Computed values

compound  space group  system  theory  remark  result
FeTeCl7  No. 1  pressurized to 4 GPa  r2SCAN+D3(BJ)  -  largest single-site spin moment (m_max) 3.835 μ_B
AlMn3Ta2  No. 65  +2.4% (001) biaxial strain  DFT-r2SCAN  -  electronic density of states near the Fermi level (within about 0.2 eV) 0.485 states/eV per atom; DOS spin polarization near EF -81.54 %; largest single-site spin moment (m_max) 1.143 μ_B
Zn7Zr6  No. 166  -  DFT-HSE06  -  electronic density of states near the Fermi level (within about 0.4 eV) 0.727 states/eV per atom
Al2Ti6O  No. 225  -  DFT-HSE06  -  average volume per atom 14.8 Å^3/atom
Hg2Ge2SeS  Fmm2  -  SCAN+rVV10  doubtful: it includes the strain energy of another functional's geometry  formation energy per atom -0.12 eV per atom
K4ThS4  C2/m  -  SevenNet-l3i5+D3(BJ) (machine-learned potential)  -  bulk modulus 27 GPa
BaVMnP2  I-4m2  -  DFT (LDA)  -  electronic density of states near the Fermi level (within about 0.2 eV) 0.666 states/eV per atom; DOS spin polarization near EF -25.46 %; largest single-site spin moment (m_max) 1.426 μ_B
ordered Ga0.875Al0.125S  No. 156  -  rSCAN  -  effective mass of electrons 0.67 m₀
Sn7S2Se2Te3  R-3m  +2.4% biaxial strain in the (0001) plane, other dimensions held  DFT-r2SCAN  -  mean nearest-neighbour distance 3.068 Å; shortest S–neighbor distance in the first coordination shell 2.991 Å; d_max from S to its first coordination shell 3.002 Å
Al3Cr  No. 139  -  PBEsol+SOC  -  electronic density of states near the Fermi level (within about 0.4 eV) 0.465 states/eV per atom; largest single-site spin moment (m_max) 1.759 μ_B; largest single-atom μ_orb (magnitude) 0.011 μ_B
Pb2MoTi3  No. 65  -  DFT-HSE06  -  lowest zone-center optical phonon frequency (negative if imaginary) 86.20 cm-1
CuIn3Sb2Se2  P-4m2  -  WC  doubtful: it includes the strain energy of another functional's geometry  formation energy per atom -0.18 eV per atom
Al2MgGeO6  No. 164  -2.4% (0001) biaxial strain  r2SCAN+D3(BJ)  -  strain energy Es 17.95 meV atom⁻¹; mean biaxial stress (tension positive) -11.63 GPa
SnMg2Rb4Si  No. 38  -  PET-OMat-S (machine-learned potential)  -  average volume per atom 41.3 Å^3/atom
Pb2AlNbO6  Fm-3m  -  optB88-vdW  -  hole conductivity effective mass (directional harmonic mean) 0.440 m₀
Pb2Hg2S3Te  Pmmm  -  DFT (LDA)  -  electronic density of states near the Fermi level (within about 0.2 eV) 0.278 states/eV per atom